Computed values

* rhombohedral In4 Mg1 Se8 Sn1 (space group R3m), neutral In vacancy (V<sub>In</sub>) (4-fold site), cell size N<sub>atoms</sub> = 28: r²SCAN mean radial displacement of the defect's first coordination shell (positive outward) 0.004 Å, maximum host-atom displacement 0.305 Å
* cubic Cl8 Fe1 Li6 (space group Fm-3m), Cl-site Br (Br<sub>Cl</sub>) (6-fold site), x_Br = 12.5%: r²SCAN (remark: doubtful: the average over energy may be far from the value at the Fermi level itself, and can even change the other way) D(E) averaged from about 0.4 eV below to about 0.4 eV above E<sub>F</sub> 0.280 states/eV per atom
* tetragonal Pt1 Rh2 Ru1(100) slab (space group I4/mmm), thickness t = 3.8 Å: GGA-PBEsol E<sub>surf</sub> 2.86 J/m^2
* orthorhombic Ag3 As1 S4 (space group Pmn2<sub>1</sub>): HSE06 computed bandgap energy 1.65 eV